Computed values

## HfTi2SiC4 (space group P3m1, no. 156)
r²SCAN-L results
CBM effective mass: 0.69 mₑ

## C6H2Cl4 (space group P21/c)
DFT-LDA results
CBM effective mass: 2.87 mₑ

## SnGeS2Se2 (space group Cm), +2% biaxial strain in the (100) plane
HSE06+D3 results
remark: doubtful
CBM effective mass: 0.35 mₑ

## CSe2 (space group Pnma)
rVV10 results
CBM effective mass: 1.12 mₑ